RPBE//rev-vdW-DF2 run on H2* dissociation to 2 H* on CoAl(110) (Al/Co termination, 7.7 CH3/nm² precoverage), 0.91 nm² cell (remark: not checked against measurements; it may split as it lands) finished: reaction energy (each species adsorbed separately) = -0.63 eV
LAK on r2SCAN geometries run on amorphous In-Ga-Zn oxide (In:Ga:Zn = 2:1:3), Zn atom (bonded to 3 O; 3.65 Å from the defect) at an O vacancy (charge +2; the missing O was bonded to 2 Ga and 1 Zn; nearest metals Ga at 1.4 Å, Zn at 2.2 Å, Ga at 2.5 Å, Zn at 2.7 Å and Zn at 2.8 Å) (remark: such values missed their lab check; a learned potential made the glass; includes a lasting rearrangement of the glass) finished: quadrupole coupling C_Q of ⁶⁷Zn = 54.6 MHz
PBEsol ΔSCF on r2SCAN+rVV10 geometries run on pristine (001) facet of m-HfO2, surface Hf atom (bonded to 5 O and H, and to C of the adsorbate; 0.8 Å below the adsorbate-free surface's top heavy atom) beside intact adsorbed GaEt3, coverage 0.95 per nm² (remark: its lab check passed, but had no case like this; the surface is metastable, as it has a lower form; its calibration, in a metal, may not carry over; less sure for a transition metal in a compound) finished: core-level Hf 4f7/2 binding energy (from the vacuum level of the adsorbate-free surface, calibrated to one measured line) = 21.78 eV
r2SCAN run on AlAs (F-43m, no. 216), in compression along [110], other stresses relaxed (remark: past the first instability in r2SCAN) finished: distance between the Al-As neighbours that the load stretches most (at 14% compressive strain) = 2.433 Å, distance between the Al-As neighbours that the load stretches most (at 16% compressive strain) = 2.427 Å, distance between the Al-As neighbours that the load stretches most (at 18% compressive strain) = 2.422 Å, distance between the Al-As neighbours that the load stretches most (at 19% compressive strain) = 2.422 Å, distance between the Al-As neighbours that the load stretches most (at 20% compressive strain) = 2.424 Å
ωB97M-V//r2SCAN+rVV10 run on a-SiO2 with 4.1 F/nm², etch step (*O)SiF3 + Cl(g) → *O• + SiClF3(g) (Cl• breaking the last Si-O back bond, from the Si side; once the site has reacted with 1 HF), at a site where one Si atom starts bonded to F at 1.56, F at 1.56, F at 1.57, O at 1.60 Å, 1.45 nm² cell (remark: r2SCAN+rVV10 missed its lab check on barriers; one patch of a glass that a learned potential made; one site of one small amorphous model; semilocal DFT tends to lower or remove radicals' barriers; the surface is metastable, as it has a lower form) finished: activation barrier (from the adsorbed state) = 1.33 eV, reverse barrier (from the adsorbed products) = 0.06 eV, overall barrier (largest rise from any state to a later one, desorption included) = 1.60 eV
binary-encounter-Bethe (BEB) theory on G0W0 levels//ωB97X-D3(BJ) run on gaseous InH2(AsH3), name: (arsine)dihydridoindium (remark: not checked against measurements) finished: electron-impact ionization rate coefficient (Maxwellian electrons, kT = 2 eV) = 1.1e-15 m³/s, electron-impact ionization rate coefficient (Maxwellian electrons, kT = 3 eV) = 5.4e-15 m³/s, electron-impact ionization rate coefficient (Maxwellian electrons, kT = 5 eV) = 2.5e-14 m³/s, electron-impact ionization rate coefficient (Maxwellian electrons, kT = 10 eV) = 1e-13 m³/s
r2SCAN run on Ge monovacancy near the interface between Al2O3 and Ge(001), 0.6 Å into the Ge from interface 1, the upper (001) face of Ge against Al2O3, at a site bonded to 2 Ge + 2 O (remark: one site in one model; shallow levels aren't counted; includes a wider rearrangement of the stack; the carrier is trapped on other atoms nearby; its rebonding leaves an atom further out short of a bond) finished: stable charge with the Fermi level at the VBM of Ge = -1 e, stable charge with the Fermi level at the CBM of Ge = -2 e
HSE06-D3(BJ)//r2SCAN+rVV10 run on MgF2(110), ligand transfer F* + SiCl4 → Cl* + SiFCl3, which hands Cl to a top Mg atom (originally bonded to 5 F), 1.58 nm² cell (remark: not checked against measurements; the ligand ends on another atom) finished: reaction energy (from the separated reactants to the separated products) = -0.21 eV, desorption energy of the gaseous product = 0.26 eV
r2SCAN ΔSCF on r2SCAN+rVV10 geometries run on AlN(0001) with 0.75 ML NH2 and 0.25 ML NH3 together capping every top Al atom, F atom (no bond to the surface; accepting 2 H bonds from N) of reacted ClF3 (split into ClF2 (with no bond to the surface) and F (on H)), coverage 1.00 per nm² (remark: its lab check passed, but had no case like this; the slab has an unscreened polarization field; the slab's own field lowers the top's lines by roughly 0.55 eV against the substrate's; other products may be lower) finished: core-level F 1s binding energy (from the vacuum level of the adsorbate-free surface, calibrated to one measured line) = 686.81 eV
r2SCAN run on polar orthorhombic (Pca21) Hf0.5Zr0.5O2 with Y on 12.5% of the cation sites and compensating vacancies on 3.12% of the O sites, (111) film at +2% biaxial strain, one quasi-random Hf14Zr14Y4O62 cell, lowest unconstrained path found for polarization reversal in 32 formula units (remark: not checked against measurements; the polar phase is strongly distorted) finished: switching barrier = 46.8 meV per formula unit
LAK on r2SCAN geometries run on amorphous indium gallium zinc oxide with an atomic ratio of In:Ga:Zn = 1:3:6, metal with a share of the trapped electrons at an O vacancy (charge 0) (remark: such values missed their lab check; a learned potential made the glass; some sites may ionize in a larger cell; some sites include a lasting rearrangement of the glass) finished: size of the quadrupole coupling C_Q of ⁶⁷Zn (mean over 24 sites where that is Zn) = 21.8 MHz, size of the quadrupole coupling C_Q of ⁶⁷Zn (lowest of 24 sites where that is Zn) = 9.3 MHz, size of the quadrupole coupling C_Q of ⁶⁷Zn (highest of 24 sites where that is Zn) = 50.8 MHz, scatter (1σ) of the size of the quadrupole coupling C_Q of ⁶⁷Zn (over 24 sites where that is Zn) = 10.2 MHz, size of the quadrupole coupling C_Q of ⁷¹Ga (mean over 31 sites where that is Ga) = 20.9 MHz, size of the quadrupole coupling C_Q of ⁷¹Ga (lowest of 31 sites where that is Ga) = 5.3 MHz
HSE06 run on Si, (O_i + Zn_Si) complex, net spin 1 μB at charge -1 and 0 μB at charge -2 (remark: the pair isn't bound at some charges; one vibration describes it poorly; from an extrapolated curve; such barriers missed their lab check, and real ones can be far lower) finished: classical capture barrier from the configuration-coordinate curves (hole capture at charge -2) = 1.49 eV
r2SCAN run on Cu (Fm-3m, no. 225), (111) cleavage through a layer of substitutional Mn on Cu sites, 9.04 Mn per nm² or 1 per 2 primitive cells of the plane, neutral cell, cut between atomic planes 2.06 Å apart, with Mn on the relaxed surface after cleaving finished: work function (of the face with Mn) = 4.58 eV
rev-vdW-DF2 run on adsorbed MoF5 on the Si-terminated (110) surface of Mo3Si at a preadsorbed Si coverage of 17.7 atoms nm⁻², 1.35 nm² cell (remark: the surface itself rearranges; the search may have missed a lower arrangement of the layer) finished: net Bader charge on the adsorbate = -2.53 e, work function change on adsorption = 0.56 eV, highest harmonic wavenumber of the adsorbate = 612 cm-1
HSE06 on r2SCAN geometries run on amorphous indium gallium zinc oxide with an atomic ratio of In:Ga:Zn = 1:2:1, Ga atom (bonded to 4 O; 3.22 Å from the defect) at an O vacancy holding one H (charge -1; as H on metal; the missing O was bonded to 1 In and 2 Ga; nearest metals Ga at 1.9 Å, Ga at 1.9 Å, Zn at 3.0 Å, Ga at 3.1 Å and Ga at 3.2 Å) (remark: such values missed their lab check; a learned potential made the glass; it may ionize in a larger cell; metals trap two of the electrons, and in HSE06 such forms are almost never as stable as charge +1; includes a lasting rearrangement of the glass) finished: quadrupole coupling C_Q of ⁷¹Ga = 16.7 MHz
rev-vdW-DF2 on r2SCAN+rVV10 geometries run on a-SiO_x with x = 1.75 (simulation cell: Si40O70), reaction Si-O + H2 → Si-H + H-O of one molecule with one Si-O bond, at one 1.65 Å bond picked for a low transition state, with the attacked Si bonded to 3 O and 1 Si, and the leaving O to 2 Si at an angle of 135° to the bond (remark: the same calculation in r2SCAN+rVV10 missed its lab check on reaction energies; the glass is a bond-switching model) finished: reaction energy (from the free gas and the empty glass, negative if favourable) = 0.58 eV
r2SCAN run on Ta2AlC (P6_3/mmc, no. 194), interstitial Mg diffusion finished: magnetic moment of Mg (at the transition state) = 0 μB, relaxation volume (at the transition state) = 15.3 Å³, shortest Mg-Al distance (at the transition state) = 2.40 Å, shortest Mg-Ta distance (at the transition state) = 2.80 Å
DD-RSH-CAM run on cubic Sc2O3 (Ia-3, no. 206), point defect Ni_Sc, on the 8a site with 6 O neighbours at a mean 2.12 Å (remark: a further charge may be stable; this method missed its lab check) finished: lowest stable charge = -1 e
RPBE ΔSCF on r2SCAN+rVV10 geometries run on uncovered (111) face of CoSi2 with a terminal silicon–cobalt–silicon trilayer, surface Si atom (bonded to 3 Co and 2 Si, and to Br and Ti of the adsorbate; 0.1 Å below the adsorbate-free surface's top heavy atom; one of 2 alike) beside intact adsorbed TiBr4, coverage 0.91 per nm² (remark: its lab check passed, but had no case like this; partly dissociated, with a bond stretched by over 18%; at best metastable, as a reacted form is lower) finished: core-level Si 2p3/2 binding energy (from the Fermi level, calibrated to one measured line) = 99.39 eV, core-level Si 2p3/2 binding-energy shift (relative to the substrate's own line) = -0.11 eV
r2SCAN+rVV10 run on single Ti adatom on the Ag(110) surface (remark: this method missed its lab check on metal adatoms; one such structure, met by chance) finished: adsorption energy from the free atom, once it has entered or rearranged the surface = -3.555 eV
LAK with a full core hole on r2SCAN geometries run on non-crystalline In-Zn oxide of metal composition In:Zn = 5:1, O atom (neighbours In at 2.08 Å (which has 6 O), In at 2.09 Å (5 O), In at 2.12 Å (6 O), In at 2.53 Å (7 O)), defect-free, quenched sample 6, 1 eV broadening, energy scale calibrated to ZnO's measured peak (remark: not checked against measurements; a learned potential made the glass) finished: peak cross-section of the O K-edge absorption (1st of 2 peaks) = 0.87 Mb, peak cross-section of the O K-edge absorption (2nd of 2 peaks) = 0.77 Mb
spin-polarized r2SCAN+rVV10 on geometries relaxed without spin run on a shorted capacitor of polar (Pca21) Hf0.5Zr0.5O2 (001) between RuAl(110) electrodes, 8 cation planes thick, ordered alloy, CsCl-type RuAl strained to fit the film, abrupt single-domain model, polarization counted from cubic fluorite, with 1/2 O removed and 1/2 F added for each outermost cation at its top interface, polarized toward the top interface (remark: not checked against measurements; includes any change in the interface's reconstruction) finished: energy change from the stoichiometric interface (relative to O2 and F2 at 0 K, uncorrected) = -0.25 eV per O replaced
TASK on r2SCAN geometries run on diamond (Fd-3m) with 0.781% of the C atoms replaced by Sn (1.4×10²¹ cm⁻³), periodic array of neutral dopants, at the undoped r2SCAN lattice, no spin-orbit coupling (remark: not checked against measurements) finished: shift of the valence band edge on doping (aligned at the host's cores) = 0.387 eV, spectral weight kept by the valence band edge = 65 %, share of the valence band edge on Sn = 12 %, shift of the conduction band edge on doping (aligned at the host's cores) = -0.004 eV, spectral weight kept by the conduction band edge = 95 %, share of the conduction band edge on Sn = 2.6 %
r2SCAN+rVV10 run on Mn/Ru(0001) (single adatom, 3% biaxial compression) (remark: not checked against measurements) finished: hopping diffusion barrier in the easiest direction = 0.117 eV